Computed values

crystal  space group  case  method  remark  substitution energy [eV]
ZrN  P-3m1  C substituting for N, 1 in 18  PBEsol  -  2.1
ZnSnBr6  -  Al replacing Sn in a sheet, 1 out of 4  MACE-MPA-0+D3(BJ) (machine-learned potential)  -  -0.8
BiSbSe2Te  R3m, #160  P replacing Te, 1 out of 7  PET-OMat-S+D3(BJ) (machine-learned potential)  -  1.0
Ga2AlN2P  P3m1, #156  O replacing N (site 4 of 4), 1 out of 12  PBE+D3(BJ)  doubtful: it includes the strain energy of another functional's geometry  -0.8